Calculated properties

An Al vacancy adjacent to H at an interstitial site in wurtzite AlN (charge 0, spin 1, about Cs symmetry, nucleus: Al with 4 N at 1.87 to 1.89 Å, 1.87 Å from the atom with the most spin, mean of 2 alike, the lower in isotropic coupling's size of 2 such) was studied in HSE06 hybrid DFT (remark: the isotropic part lacks core polarization), where its isotropic ²⁷Al HFCC equals -13.4 MHz and its ²⁷Al dipolar hyperfine coupling b (A$_∥$ = a$_{iso}$ + 2b) equals 0.44 MHz. Substitutional Cl on the O site adjacent to an Al vacancy in α-Al$_2$O$_3$ (R$\bar{3}$c, No. 167) (charge -1, spin 1/2, about C1 symmetry, nucleus: Al with 6 O at 1.76 to 2.08 Å, 1.95 Å from the atom with the most spin) was studied in DD-PBE0 on HSE06 geometries (remark: the isotropic part lacks core polarization), where its isotropic ²⁷Al HFCC equals -15.9 MHz and its ²⁷Al dipolar hyperfine coupling b (A$_∥$ = a$_{iso}$ + 2b) equals 1.15 MHz.